When MgVI4 in R-3m is calculated with optB88-vdW+U, the largest local spin magnetic moment μ_spin is 2.734 μB.